Simulation summary

We ran PET-MAD-S 1.6 (machine-learned potential) on a neutral Cd interstitial in Cd₅SeTe₄ [I4̄m2] (30-atom cell, μ_i = μ_i(pure element)) and found that its formation enthalpy is 1.5 eV.

When the (10-10) surface of SrCa2O3 [P-3m1] (12.0 Å film) is calculated with LDA (VWN) (remark: doubtful: it includes the strain energy of another functional's geometry), the surface formation energy is 1.9 J/m².

When a vanadium dopant on a Nb site in Cu₃Nb₂O₈ [P1̄] (1 out of 4) is calculated with PBEsol (remark: not the ground state; doubtful), the average DOS within approximately ±0.4 eV of the Fermi level is 0.327 states/eV per atom, the near-E_F spin polarization is -9.18 % and the total spin moment per cell is 4.914 μ_B.

We ran r2SCAN on a Fe dopant on a Cu site in wurtzite-stannite Cu₂HgSiS₄ (1 out of 8) and found that its unit cell dimension a is 7.632 angstrom, its cell parameter along the b axis is 6.455 angstrom, its lattice constant c is 6.273 angstrom, its ⟨d_NN⟩ (dopant site, 4-fold coordination) is 2.317 angstrom and its volume change per atom is 0.533 %.

When WTi₅C₄Si₂ [P3m1] is calculated with HSE06, the average DOS within approximately ±0.4 eV of the Fermi level is 0.234 states/eV per atom.

When Mg₂Pd₃Sn₃ (112̄0) [P6₃/mcm] (film 7.9 angstroms in thickness) is calculated with HSE06 (remark: doubtful), the average DOS within approximately ±0.2 eV of the Fermi level is 0.417 states/eV per atom.

When Mn substituting for As in Cu3AsS4 [I-42m] (1 in 5) is calculated with HSE06, the total spin moment per cell is 2.096 μ_B and the largest atomic spin magnetic moment is 3.862 μ_B.

We ran HSE06 on an Au dopant on a Mg site in akermanite Ca₂MgSi₂O₇ (1 out of 4) and found that its substitution energy is 7.9 eV.

When a neutral Sn-on-Se antisite defect (site 3 of 5) in HfSn₃S₃Se₅ [P3m1] (36-atom cell, μ_i = μ_i(pure element)) is calculated with rVV10, the formation enthalpy is 0.2 eV.

When SrMg₂P₂O₈ (101̄1) [P3̄] (film 7.8 angstroms in thickness) is calculated with HSE12s, the computed energy band gap is 6.2 eV.

We ran r2SCAN on a Mo dopant on a Ti site (site 2 of 4) in Ti₄Cu₃Al [P4mm] (1 out of 16) and found that its unit cell dimension a is 2.991 angstrom, its lattice constant c is 13.10 angstrom, its ⟨d_NN⟩ (dopant site, 14-fold coordination) is 2.887 angstrom and its volume change per atom is -0.394 %.

We ran HSE06 on Cu₃Ga₃Se₂Te₄ [C2] and found that its computed max. energy gap near E_F is 1.274 eV and its computed occupied-unoccupied gap is 1.274 eV.

We ran SevenNet-0 (machine-learned potential) on a neutral Cu-on-Ni antisite (site 2 of 3) in Ni5Cu3 [R-3m] (32-atom cell, Ni-rich) and found that its formation enthalpy is 0.0 eV.

When a Ge dopant on an As site in In₆P₄AsSb [P3m1] (1 out of 4) is calculated with mBEEF (remark: doubtful: it includes the strain energy of another functional's geometry), the substitution energy is 1.1 eV.

When Rb4OBr2 [I4/mmm] is calculated with HSE06, the computed energy band gap is 1.7 eV.

When a Ga dopant on a B site in ThRh₂B₂C [I4/mmm] (1 out of 10) is calculated with OFR2, the average DOS within approximately ±0.4 eV of the Fermi level is 0.242 states/eV per atom.